[HSE06] SnSi2CGe2 [P3m1], neutral Si-on-Ge antisite (next to 4 Si), 24-atom cell: calculated gap between the highest occupied and lowest unoccupied levels = 0.050 eV
[rev-vdW-DF2] MoWSeTe3 [P3m1, No. 156], V_Mo^{0} defect, 24 atoms per supercell: calculated gap between the highest occupied and lowest unoccupied levels = 0.000 eV
[rVV10] GeSiC2 [P-6m2, No. 187], V_Ge^{0} defect, 36 atoms per supercell (remark: doubtful: the moment doesn't fit the electron count, so bands are partly filled on this k-mesh): calculated gap between the highest occupied and lowest unoccupied levels = 0.000 eV
[PBE+D3(BJ)] InGa3Te2Se2 [P3m1]: calculated gap between the highest occupied and lowest unoccupied levels = 0.198 eV, calculated largest eigenvalue gap in the neighborhood of the Fermi level = 0.209 eV
[PBEsol] SnGeSi14 [P-42m], neutral Si vacancy (site 5 of 5), 32-atom cell: calculated gap between the highest occupied and lowest unoccupied levels = 0.000 eV
[PW91] AlSc5N6 [P2/m, No. 10]: calculated gap between the highest occupied and lowest unoccupied levels = 0.152 eV
[LDA (VWN)] Sb4Se3Te3 [C2/m, No. 12], Cl_Se defect (6-fold site), 16.7% Cl substitution: calculated gap between the highest occupied and lowest unoccupied levels = 0.000 eV
[PBEsol] In2PAs [R3m, No. 160], Si_In defect (next to 4 As), 6.25% Si substitution: calculated gap between the highest occupied and lowest unoccupied levels = 0.000 eV
[LDA] SnPb2Se3 [P-1, No. 2], Bi_Sn defect, site fraction 1/4: calculated gap between the highest occupied and lowest unoccupied levels = 0.000 eV
[PBEsol] CuAu-type GaInAs2, Ge_As defect, 12.5% Ge substitution: calculated gap between the highest occupied and lowest unoccupied levels = 0.000 eV
[vdW-DF-cx] SnSSe [P3m1, No. 156], Sb_Sn defect (next to 6 Se), 25% Sb substitution: calculated gap between the highest occupied and lowest unoccupied levels = 0.000 eV
[MS2] W2MoSi6 [C222], neutral W vacancy, 36-atom cell: calculated gap between the highest occupied and lowest unoccupied levels = 0.000 eV
[PBE+D3(BJ)] Ga2TeSe [P-6m2, No. 187], Zn_Ga defect (next to 1 Ga and 3 Te), site fraction 1/16: calculated gap between the highest occupied and lowest unoccupied levels = 0.000 eV
[PBEsol] Al2NP [P3m1, No. 156], Mg_Al defect (4-fold site), ε_biaxial = +1%, strain plane (0001) in the ordered-cell basis, doping level 1/18 (remark: doubtful: the moment doesn't fit the electron count, so bands are partly filled on this k-mesh): calculated gap between the highest occupied and lowest unoccupied levels = 0.000 eV
[r2SCAN] In6As5Sb [Pm, No. 6]: calculated gap between the highest occupied and lowest unoccupied levels = 0.000 eV
[LDA] SiGe [P1], neutral Ge vacancy (site 1 of 6), 24-atom cell (remark: doubtful: the cell, or its vacuum, may be too small for this result): calculated gap between the highest occupied and lowest unoccupied levels = 0.119 eV
[PBEsol] AlGaNP [R3m, No. 160]: calculated gap between the highest occupied and lowest unoccupied levels = 0.000 eV
[PBE] sulvanite copper niobium sulfide [P-43m, No. 215], Ir_Nb defect, site fraction 1/4: calculated gap between the highest occupied and lowest unoccupied levels = 0.484 eV
[PBE] rock-salt cadmium oxide, Cl_O defect, site fraction 1/16: calculated gap between the highest occupied and lowest unoccupied levels = 0.000 eV
[PBEsol] HfZrSe4 [P-3m1], P substituting for Se (site 4 of 4), 1 in 24: calculated gap between the highest occupied and lowest unoccupied levels = 0.000 eV
[PBEsol0] stannite-type SnCdCu2Te4: calculated gap between the highest occupied and lowest unoccupied levels = 1.258 eV
[PBE] AgCuS [Cmcm], Zn substituting for Cu, 1 in 8: calculated gap between the highest occupied and lowest unoccupied levels = 0.000 eV
[AM05] half-Heusler NiScSb [F-43m, No. 216], Pt_Ni defect, site fraction 1/16: calculated gap between the highest occupied and lowest unoccupied levels = 0.192 eV
[AM05] In3Ga3As5Sb [Pm], Si substituting for Ga (site 2 of 3), 1 in 6: calculated gap between the highest occupied and lowest unoccupied levels = 0.000 eV